First-principles data

crystal	space group	method	ΔE<sub>f</sub> [eV/atom]
SrScAu<sub>2</sub>Ga<sub>2</sub>	P-3m1, #164	MACE-MPA-0 (machine-learned potential)	-0.73